DFT results

r²SCAN run on HfNiSi2 in P4/nmm, No. 129, Zn atom occupying a Ni lattice site (ZnNi), 1/8 substitution finished: lattice constant a = 3.665 Å, lattice constant c = 8.844 Å, mean distance from the doped site to its 12 nearest neighbours = 2.645 Å, change in volume per atom = 0.588 %
r²SCAN run on YBiSb4O8BrCl in I4mm finished: volume = 16 Å³/atom
r²SCAN run on α-PbO2(010), 11.9 Å thick film finished: mean distance to the nearest neighbour = 2.117 Å, distance between the film's outermost nuclei = 10.83 Å, shortest distance between two atoms = 2.086 Å
r²SCAN run on TiCrC in P-62m, B substituting for C (9-fold site), 1 in 9 finished: spin polarisation near the Fermi level = -37.93 %, net spin moment of the cell = 11.65 μB, largest spin moment on one atom = 1.473 μB
r²SCAN run on ScZrZn2(110) in Fm-3m, No. 225, 4.7 Å thick film finished: work function = 3.5 eV
rev-vdW-DF2 run on Ti2ZnSn in I4/mmm, No. 139 finished: density of states within about 0.2 eV of the Fermi level = 0.772 states/eV per atom, mean Fermi velocity = 3.202 10⁵ m/s
r2SCAN+rVV10 run on Pb3S2Te in P-1, No. 2, Sb atom occupying a Te lattice site (SbTe), 1/4 substitution (remark: doubtful: it includes the strain energy of another functional's geometry) finished: substitution energy = 1.5 eV
SevenNet-0 (machine-learned potential) run on LaAuCu4 in F-43m, No. 216, neutral Au-on-Cu antisite (AuCu), 24-atom supercell, elemental reference states finished: defect formation energy = -0.5 eV
HSE06 run on YTiNbIr2(100) in I-4m2, No. 119, 6.5 Å thick film finished: work function = 4.1 eV
optB88-vdW run on CaAl2O4 in P21/m, P substituting for O (site 2 of 4), 12.5% P (remark: doubtful) finished: net spin moment of the cell = 0.141 μB, largest spin moment on one atom = 0.046 μB
r2SCAN+D3(BJ)-ATM run on ordered Mg0.125Cd0.875Se0.75Te0.25 in C2, No. 5, neutral Cd-on-Te antisite (CdTe), 32-atom supercell, elemental reference states (remark: doubtful: it includes the strain energy of another functional's geometry) finished: defect formation energy = 3.0 eV
v2-sregTM run on Mg3RhCu2(110) in P4/mmm, No. 123, 8.9 Å thick film (remark: doubtful) finished: density of states within about 0.2 eV of the Fermi level = 0.632 states/eV per atom
r²SCAN run on Hf4Ir3Cu in I4/mmm, No. 139, Mn atom occupying an Ir lattice site (MnIr) (8-fold site), 1/12 substitution finished: lattice constant a = 4.646 Å, lattice constant c = 12.72 Å, mean distance from the doped site to its 8 nearest neighbours = 2.769 Å, change in volume per atom = -1.472 %
HSE06 run on BaAu2InBi in I-4m2, No. 119, Cd atom occupying an In lattice site (CdIn), 1/5 substitution finished: density of states within about 0.4 eV of the Fermi level = 0.406 states/eV per atom
HSE06 run on Ga2Al5As7 in Cm, No. 8, neutral vacancy on the Al sublattice (VAl) (site 2 of 5), 42-atom supercell, elemental reference states (remark: doubtful: it includes the strain energy of another functional's geometry) finished: defect formation energy = 5.2 eV
PBEsol run on KTlS(100) in P21/m, No. 11, 11.1 Å thick film finished: surface energy = 0.2 J/m2